## gaseous ZrCl(OH)2, name: chlorodihydroxozirconium
binary-encounter-Bethe (BEB) theory on Hartree-Fock orbitals with an ωB97M-V threshold results
remark: not checked against measurements; Hartree-Fock's electronic state may differ from DFT's
Maxwellian EII rate coefficient at kT_e = 2 eV: 5.6e-16 m³/s
Maxwellian EII rate coefficient at kT_e = 3 eV: 3.2e-15 m³/s
Maxwellian EII rate coefficient at kT_e = 5 eV: 1.7e-14 m³/s
Maxwellian EII rate coefficient at kT_e = 10 eV: 7.9e-14 m³/s

## gaseous SnMe3(dmae), name: (2-dimethylaminoethoxo)trimethyltin
binary-encounter-Bethe (BEB) theory on Hartree-Fock orbitals with an ωB97M-V threshold results
remark: not checked against measurements
Maxwellian EII rate coefficient at kT_e = 2 eV: 6.1e-16 m³/s
Maxwellian EII rate coefficient at kT_e = 3 eV: 4.8e-15 m³/s
Maxwellian EII rate coefficient at kT_e = 5 eV: 3.2e-14 m³/s
Maxwellian EII rate coefficient at kT_e = 10 eV: 1.7e-13 m³/s

## gaseous Ni(CO)3, name: tricarbonylnickel
binary-encounter-Bethe (BEB) theory on Hartree-Fock orbitals with an ωB97M-V threshold results
remark: not checked against measurements; its ionization threshold is unsure; Hartree-Fock's electronic state may differ from DFT's
Maxwellian EII rate coefficient at kT_e = 2 eV: 2.6e-16 m³/s
Maxwellian EII rate coefficient at kT_e = 3 eV: 1.6e-15 m³/s
Maxwellian EII rate coefficient at kT_e = 5 eV: 9.8e-15 m³/s
Maxwellian EII rate coefficient at kT_e = 10 eV: 5.5e-14 m³/s

## gaseous SiCl(NMe2)2, name: chlorobis(dimethylamido)silicon
binary-encounter-Bethe (BEB) theory on Hartree-Fock orbitals with an ωB97M-V threshold results
remark: not checked against measurements
Maxwellian EII rate coefficient at kT_e = 2 eV: 7.5e-16 m³/s
Maxwellian EII rate coefficient at kT_e = 3 eV: 4.8e-15 m³/s
Maxwellian EII rate coefficient at kT_e = 5 eV: 2.8e-14 m³/s
Maxwellian EII rate coefficient at kT_e = 10 eV: 1.4e-13 m³/s

## gaseous MgF, name: magnesium monofluoride
binary-encounter-Bethe (BEB) theory on Hartree-Fock orbitals with an ωB97M-V threshold results
remark: not checked against measurements
Maxwellian EII rate coefficient at kT_e = 2 eV: 5.1e-16 m³/s
Maxwellian EII rate coefficient at kT_e = 3 eV: 2.5e-15 m³/s
Maxwellian EII rate coefficient at kT_e = 5 eV: 1e-14 m³/s
Maxwellian EII rate coefficient at kT_e = 10 eV: 3.7e-14 m³/s

## gaseous Ru(acac)3, name: tris(acetylacetonato)ruthenium
binary-encounter-Bethe (BEB) theory on Hartree-Fock orbitals with an ωB97M-V threshold results
remark: not checked against measurements; Hartree-Fock's electronic state may differ from DFT's
Maxwellian EII rate coefficient at kT_e = 2 eV: 1.5e-15 m³/s
Maxwellian EII rate coefficient at kT_e = 3 eV: 9.5e-15 m³/s
Maxwellian EII rate coefficient at kT_e = 5 eV: 5.6e-14 m³/s
Maxwellian EII rate coefficient at kT_e = 10 eV: 2.9e-13 m³/s

## gaseous MgH(OiPr), name: hydrido(isopropoxo)magnesium
binary-encounter-Bethe (BEB) theory on Hartree-Fock orbitals with an ωB97M-V threshold results
remark: not checked against measurements
Maxwellian EII rate coefficient at kT_e = 2 eV: 4.2e-16 m³/s
Maxwellian EII rate coefficient at kT_e = 3 eV: 3.2e-15 m³/s
Maxwellian EII rate coefficient at kT_e = 5 eV: 1.9e-14 m³/s
Maxwellian EII rate coefficient at kT_e = 10 eV: 9.6e-14 m³/s

## gaseous HfI(NMe2)2, name: bis(dimethylamido)iodohafnium
binary-encounter-Bethe (BEB) theory on Hartree-Fock orbitals with an ωB97M-V threshold results
remark: not checked against measurements; Hartree-Fock's electronic state may differ from DFT's
Maxwellian EII rate coefficient at kT_e = 2 eV: 1.8e-15 m³/s
Maxwellian EII rate coefficient at kT_e = 3 eV: 9.5e-15 m³/s
Maxwellian EII rate coefficient at kT_e = 5 eV: 4.6e-14 m³/s
Maxwellian EII rate coefficient at kT_e = 10 eV: 2e-13 m³/s

## gaseous BMe(OH2), name: aqua(methyl)boron
binary-encounter-Bethe (BEB) theory on Hartree-Fock orbitals with an ωB97M-V threshold results
remark: not checked against measurements
Maxwellian EII rate coefficient at kT_e = 2 eV: 2.2e-16 m³/s
Maxwellian EII rate coefficient at kT_e = 3 eV: 1.6e-15 m³/s
Maxwellian EII rate coefficient at kT_e = 5 eV: 9.7e-15 m³/s
Maxwellian EII rate coefficient at kT_e = 10 eV: 5e-14 m³/s

## gaseous GaCl3(NMe3), name: trichloro(trimethylamine)gallium
binary-encounter-Bethe (BEB) theory on Hartree-Fock orbitals with an ωB97M-V threshold results
remark: not checked against measurements
Maxwellian EII rate coefficient at kT_e = 2 eV: 3e-16 m³/s
Maxwellian EII rate coefficient at kT_e = 3 eV: 3e-15 m³/s
Maxwellian EII rate coefficient at kT_e = 5 eV: 2.3e-14 m³/s
Maxwellian EII rate coefficient at kT_e = 10 eV: 1.4e-13 m³/s

## gaseous SiMe2(OSiMe3)2, name: octamethyltrisiloxane
binary-encounter-Bethe (BEB) theory on Hartree-Fock orbitals with an ωB97M-V threshold results
remark: not checked against measurements
Maxwellian EII rate coefficient at kT_e = 2 eV: 4.3e-16 m³/s
Maxwellian EII rate coefficient at kT_e = 3 eV: 4.4e-15 m³/s
Maxwellian EII rate coefficient at kT_e = 5 eV: 3.5e-14 m³/s
Maxwellian EII rate coefficient at kT_e = 10 eV: 2.1e-13 m³/s

## gaseous GaMe2(OMe), name: methoxodimethylgallium
binary-encounter-Bethe (BEB) theory on Hartree-Fock orbitals with an ωB97M-V threshold results
remark: not checked against measurements
Maxwellian EII rate coefficient at kT_e = 2 eV: 2.4e-16 m³/s
Maxwellian EII rate coefficient at kT_e = 3 eV: 2.1e-15 m³/s
Maxwellian EII rate coefficient at kT_e = 5 eV: 1.5e-14 m³/s
Maxwellian EII rate coefficient at kT_e = 10 eV: 8.3e-14 m³/s

## gaseous TiH2Cl2, name: dichlorodihydridotitanium
binary-encounter-Bethe (BEB) theory on Hartree-Fock orbitals with an ωB97M-V threshold results
remark: not checked against measurements; Hartree-Fock's electronic state may differ from DFT's
Maxwellian EII rate coefficient at kT_e = 2 eV: 1.3e-16 m³/s
Maxwellian EII rate coefficient at kT_e = 3 eV: 1.4e-15 m³/s
Maxwellian EII rate coefficient at kT_e = 5 eV: 1.2e-14 m³/s
Maxwellian EII rate coefficient at kT_e = 10 eV: 6.7e-14 m³/s

## gaseous MoCp2H, name: bis(cyclopentadienyl)hydridomolybdenum
binary-encounter-Bethe (BEB) theory on Hartree-Fock orbitals with an ωB97M-V threshold results
remark: not checked against measurements; Hartree-Fock's electronic state may differ from DFT's
Maxwellian EII rate coefficient at kT_e = 2 eV: 1.8e-15 m³/s
Maxwellian EII rate coefficient at kT_e = 3 eV: 9.7e-15 m³/s
Maxwellian EII rate coefficient at kT_e = 5 eV: 4.8e-14 m³/s
Maxwellian EII rate coefficient at kT_e = 10 eV: 2.1e-13 m³/s

## gaseous Ga(AsH3), name: (arsine)gallium
binary-encounter-Bethe (BEB) theory on Hartree-Fock orbitals with an ωB97M-V threshold results
remark: not checked against measurements
Maxwellian EII rate coefficient at kT_e = 2 eV: 2.8e-15 m³/s
Maxwellian EII rate coefficient at kT_e = 3 eV: 1e-14 m³/s
Maxwellian EII rate coefficient at kT_e = 5 eV: 3.4e-14 m³/s
Maxwellian EII rate coefficient at kT_e = 10 eV: 1.1e-13 m³/s

## gaseous V(OH)4, name: tetrahydroxovanadium
binary-encounter-Bethe (BEB) theory on Hartree-Fock orbitals with an ωB97M-V threshold results
remark: not checked against measurements; its ionization threshold is unsure; Hartree-Fock's electronic state may differ from DFT's
Maxwellian EII rate coefficient at kT_e = 2 eV: 1.2e-16 m³/s
Maxwellian EII rate coefficient at kT_e = 3 eV: 1e-15 m³/s
Maxwellian EII rate coefficient at kT_e = 5 eV: 8.1e-15 m³/s
Maxwellian EII rate coefficient at kT_e = 10 eV: 5.1e-14 m³/s

## gaseous In(iPr)3, name: triisopropylindium
binary-encounter-Bethe (BEB) theory on Hartree-Fock orbitals with an ωB97M-V threshold results
remark: not checked against measurements
Maxwellian EII rate coefficient at kT_e = 2 eV: 1.2e-15 m³/s
Maxwellian EII rate coefficient at kT_e = 3 eV: 7.2e-15 m³/s
Maxwellian EII rate coefficient at kT_e = 5 eV: 4.1e-14 m³/s
Maxwellian EII rate coefficient at kT_e = 10 eV: 2e-13 m³/s

## gaseous SiBr3, name: tribromosilyl radical
binary-encounter-Bethe (BEB) theory on Hartree-Fock orbitals with an ωB97M-V threshold results
remark: not checked against measurements
Maxwellian EII rate coefficient at kT_e = 2 eV: 4.5e-16 m³/s
Maxwellian EII rate coefficient at kT_e = 3 eV: 3.6e-15 m³/s
Maxwellian EII rate coefficient at kT_e = 5 eV: 2.3e-14 m³/s
Maxwellian EII rate coefficient at kT_e = 10 eV: 1.1e-13 m³/s

## gaseous HfCl3(acac), name: (acetylacetonato)trichlorohafnium
binary-encounter-Bethe (BEB) theory on Hartree-Fock orbitals with an ωB97M-V threshold results
remark: not checked against measurements; Hartree-Fock's electronic state may differ from DFT's
Maxwellian EII rate coefficient at kT_e = 2 eV: 3.9e-16 m³/s
Maxwellian EII rate coefficient at kT_e = 3 eV: 3.8e-15 m³/s
Maxwellian EII rate coefficient at kT_e = 5 eV: 2.8e-14 m³/s
Maxwellian EII rate coefficient at kT_e = 10 eV: 1.6e-13 m³/s

## gaseous PH, name: phosphorus monohydride
binary-encounter-Bethe (BEB) theory on Hartree-Fock orbitals with an ωB97M-V threshold results
remark: not checked against measurements
Maxwellian EII rate coefficient at kT_e = 2 eV: 2.1e-16 m³/s
Maxwellian EII rate coefficient at kT_e = 3 eV: 1.5e-15 m³/s
Maxwellian EII rate coefficient at kT_e = 5 eV: 8.7e-15 m³/s
Maxwellian EII rate coefficient at kT_e = 10 eV: 3.9e-14 m³/s

## gaseous YCl2, name: yttrium dichloride
binary-encounter-Bethe (BEB) theory on Hartree-Fock orbitals with an ωB97M-V threshold results
remark: not checked against measurements; Hartree-Fock's electronic state may differ from DFT's
Maxwellian EII rate coefficient at kT_e = 2 eV: 1.1e-15 m³/s
Maxwellian EII rate coefficient at kT_e = 3 eV: 5.4e-15 m³/s
Maxwellian EII rate coefficient at kT_e = 5 eV: 2.4e-14 m³/s
Maxwellian EII rate coefficient at kT_e = 10 eV: 9.7e-14 m³/s

## gaseous Sc(SiH3)Cl2, name: dichloro(silyl)scandium
binary-encounter-Bethe (BEB) theory on Hartree-Fock orbitals with an ωB97M-V threshold results
remark: not checked against measurements; Hartree-Fock's electronic state may differ from DFT's
Maxwellian EII rate coefficient at kT_e = 2 eV: 3.9e-16 m³/s
Maxwellian EII rate coefficient at kT_e = 3 eV: 3.2e-15 m³/s
Maxwellian EII rate coefficient at kT_e = 5 eV: 2.1e-14 m³/s
Maxwellian EII rate coefficient at kT_e = 10 eV: 1.1e-13 m³/s

## gaseous W(NtBu)(NMe2)2, name: (tert-butylimido)bis(dimethylamido)tungsten
binary-encounter-Bethe (BEB) theory on Hartree-Fock orbitals with an ωB97M-V threshold results
remark: not checked against measurements; Hartree-Fock's electronic state may differ from DFT's
Maxwellian EII rate coefficient at kT_e = 2 eV: 2.7e-15 m³/s
Maxwellian EII rate coefficient at kT_e = 3 eV: 1.2e-14 m³/s
Maxwellian EII rate coefficient at kT_e = 5 eV: 5.7e-14 m³/s
Maxwellian EII rate coefficient at kT_e = 10 eV: 2.5e-13 m³/s

## gaseous GeH2(SMe2), name: (dimethyl sulfide)dihydridogermanium
binary-encounter-Bethe (BEB) theory on Hartree-Fock orbitals with an ωB97M-V threshold results
remark: not checked against measurements
Maxwellian EII rate coefficient at kT_e = 2 eV: 1e-15 m³/s
Maxwellian EII rate coefficient at kT_e = 3 eV: 5.7e-15 m³/s
Maxwellian EII rate coefficient at kT_e = 5 eV: 2.8e-14 m³/s
Maxwellian EII rate coefficient at kT_e = 10 eV: 1.2e-13 m³/s